DFT results

SrTaO3 in I4/mcm by DFT-PBEsol -> density of electronic states g(E) within roughly 0.2 eV on either side of the Fermi level 0.244 states/eV per atom